Simulation summary

compound & system & functional & remark & binding energy (positive if bound) relative to a free NH radical (Fermi level at the CBM of 4H-SiC) [eV] \\
\hline
O vacancy with added NH near the interface of nitrided SiO2 on the polar faces of 4H-SiC & 0.9 Å into the amorphous SiO$_2$ from interface 1, the Si face, (0001), of 4H-SiC against nitrided SiO$_2$ & HISS & one site in one model; the passivant doesn't stay bonded at the defect; not checked against measurements & 6.86 \\